Simulation summary

* Al2 Ge2 Sr1 [P-3m1, #164], lattice parameters set to SrAl₂Si₂ values: PBE ⟨dNN⟩ 2.676 angstrom, average of the 4 shortest interatomic distances from the Ge site 2.575 angstrom
* half-Heusler TiCoAs, pressure: 5 GPa: GW (G0W0 from PBE) calculated energy gap 1.56 eV
* Ge2 N2 O1 [Cmc2₁, #36]: LDA+SOC directional harmonic mean hole mass ⟨1/mh*⟩⁻¹ 1.476 m0
* yttrium scandate (YScO₃) [R32, #155]: WC (remark: doubtful: it includes the strain energy of another functional's geometry) E_form -3.60 eV atom⁻¹
* fluorite-type SiO2 [Fm-3m]: PBE+rVV10L (remark: doubtful: it includes the strain energy of another functional's geometry) E_form -1.65 eV atom⁻¹ [expt.: SiO2 (phase not stated): formation enthalpy -910.9 kJ/mol (298.15 K, solid)]
* TaRuRhCo [Pmmm], +3% uniaxial strain along [010], other dimensions held: PBEsol calculated energy gap 0.00 eV
* W3MoS2Se6 [P3m1], +1.6% biaxial strain in the (0001) plane: PBE+D3(BJ) energy difference ΔE with respect to the unstrained lattice 7.084 meV per atom, average in-plane stress (σxx + σyy)/2 (tensile > 0) 3.703 GPa
* Mg2ZrGeO6 [R3]: PBE electron band mass 0.50 m0